Simulation summary

r²SCAN run on Co2Ni2GeSi (space group P4mm) finished: heat of formation = -0.17 eV per atom